| compound | system | method | remark | Cl 2p3/2 binding energy (referenced to the Fermi level, calibrated to one measured line) [eV] |
|---|---|---|---|---|
| O-covered Ir(111) (0.25 ML, fcc sites, 2×2) | Cl atom (bonded to Si, and to Ir of the surface) of intact adsorbed SiH3Cl, coverage 0.98 per nm² | RPBE ΔSCF on r2SCAN+rVV10 geometries | its lab check passed, but had no case like this; at best metastable, as a reacted form is lower | 199.65 |